amorphous InGaZnO4 of low density (4.75 g/cm³), Zn atom (bonded to 4 O at 1.97 to 2.02 Å), defect-free, quenched sample 3 | r²SCAN with semicore states (remark: such values missed their lab check; a learned potential made the glass) | ⁶⁷Zn C_Q: 12.0 MHz
amorphous In-Ga-Zn oxide (In:Ga:Zn = 1:1:4), Zn atom (bonded to 4 O; 2.84 Å from the defect) at interstitial H (charge -1; as a hydroxyl; nearest metals Zn at 2.2 Å, Zn at 2.7 Å, In at 2.7 Å, Zn at 2.7 Å and Zn at 2.8 Å) | HSE06 on r²SCAN geometries (remark: such values missed their lab check; a learned potential made the glass; it may ionize in a larger cell; metals trap two of the electrons, and in HSE06 such forms are almost never as stable as charge +1) | ⁶⁷Zn C_Q: -34.7 MHz
amorphous InZnO_x (In/Zn = 1/3), Zn atom (bonded to 4 O; 3.35 Å from the defect) at interstitial H (charge -1; as H on metal; nearest metals Zn at 1.6 Å, Zn at 1.8 Å, Zn at 1.8 Å, Zn at 2.5 Å and Zn at 3.3 Å) | r²SCAN (remark: such values missed their lab check; a learned potential made the glass; usually not the lowest form at this charge) | ⁶⁷Zn C_Q: -17.5 MHz | electric field gradient asymmetry parameter: 0.62
amorphous GaZnO_x (Ga/Zn = 1/1), Zn atom (bonded to 4 O; 3.23 Å from the defect) at an O vacancy holding one H (charge -1; as H on metal; the missing O was bonded to 2 Ga and 1 Zn; nearest metals Ga at 1.9 Å, Zn at 1.9 Å, Ga at 2.4 Å, Zn at 3.2 Å and Ga at 3.3 Å) | HSE06 on r²SCAN geometries (remark: such values missed their lab check; a learned potential made the glass; metals trap two of the electrons, and in HSE06 such forms are almost never as stable as charge +1) | ⁶⁷Zn C_Q: 27.8 MHz
amorphous GaZnO_x (Ga/Zn = 1/2), Zn atom (bonded to 4 O at 1.94 to 1.98 Å), undefected host, quenched structure no. 2 | LAK on r²SCAN geometries (remark: such values missed their lab check; a learned potential made the glass) | ⁶⁷Zn C_Q: -22.2 MHz
amorphous GaZnO_x (Ga/Zn = 1/5), Zn atom (bonded to 3 O; to 4 O without the defect; 2.41 Å from the defect) at an O vacancy holding two H (charge +2; as one H on metal and a hydroxyl; the missing O was bonded to 2 Ga and 1 Zn; nearest metals Ga at 1.4 Å, Zn at 1.9 Å, Ga at 2.3 Å, Zn at 3.6 Å and Zn at 3.6 Å) | r²SCAN (remark: such values missed their lab check; a learned potential made the glass; includes a lasting rearrangement of the glass) | ⁶⁷Zn C_Q: 51.3 MHz | electric field gradient asymmetry parameter: 0.52
amorphous mixed oxide of indium, gallium and zinc in the atomic proportions 1:3:6, Zn atom (bonded to 4 O at 1.93 to 2.04 Å), undefected host, quenched structure no. 1 | LAK on r²SCAN geometries (remark: such values missed their lab check; a learned potential made the glass) | ⁶⁷Zn C_Q: -15.2 MHz
amorphous In-Zn oxide (In:Zn = 1:1), Zn atom (with a share of the trapped electrons; neighbours O at 1.98, 2.06 and 2.10 Å; nearest metal Zn at 2.62 Å; 4.12 Å from the defect) at interstitial H (charge -1; as a hydroxyl; nearest metals Zn at 2.0 Å, In at 2.4 Å, In at 2.7 Å, In at 2.7 Å and In at 3.0 Å) | r²SCAN (remark: such values missed their lab check; a learned potential made the glass; metals trap two of the electrons, and in HSE06 such forms are almost never as stable as charge +1) | ⁶⁷Zn C_Q: -18.2 MHz | electric field gradient asymmetry parameter: 0.16
amorphous mixed oxide of indium, gallium and zinc in the atomic proportions 1:3:2, Zn atom (bonded to 4 O; 3.48 Å from the defect) (the lower in coupling of 2 such) at an O vacancy (charge 0; the missing O was bonded to 3 Ga; nearest metals Ga at 1.4 Å, Ga at 1.7 Å, Ga at 1.9 Å, Zn at 3.5 Å and Zn at 3.5 Å) | LAK on r²SCAN geometries (remark: such values missed their lab check; a learned potential made the glass) | ⁶⁷Zn C_Q: 7.6 MHz
amorphous In-Ga-Zn oxide (In:Ga:Zn = 2:1:2), Zn atom (bonded to 4 O; 3.16 Å from the defect) at interstitial H (charge -1; as H on metal; nearest metals Zn at 1.6 Å, In at 2.1 Å, Zn at 2.5 Å, Ga at 2.5 Å and Zn at 3.2 Å) | r²SCAN (remark: such values missed their lab check; a learned potential made the glass; usually not the lowest form at this charge; includes a lasting rearrangement of the glass) | ⁶⁷Zn C_Q: 13.6 MHz | electric field gradient asymmetry parameter: 0.47
amorphous mixed oxide of indium, gallium and zinc in the atomic proportions 1:1:2, Zn atom (bonded to 4 O; to 5 O without the defect; 3.11 Å from the defect) at an O vacancy holding two H (charge 0; as two H on metals; the missing O was bonded to 2 In and 2 Zn; nearest metals Zn at 1.8 Å, In at 2.2 Å, In at 2.4 Å, Zn at 3.0 Å and Ga at 3.4 Å) | LAK on r²SCAN geometries (remark: such values missed their lab check; a learned potential made the glass) | ⁶⁷Zn C_Q: -26.5 MHz
amorphous InZnO_x (In/Zn = 1/2), Zn atom (bonded to 5 O; 3.71 Å from the defect) at an O vacancy holding two H (charge +2; as one H on metal and a hydroxyl; the missing O was bonded to 2 In and 2 Zn; nearest metals Zn at 1.9 Å, In at 2.0 Å, In at 2.3 Å, Zn at 3.0 Å and Zn at 3.5 Å) | HSE06 on r²SCAN geometries (remark: such values missed their lab check; a learned potential made the glass) | ⁶⁷Zn C_Q: 19.1 MHz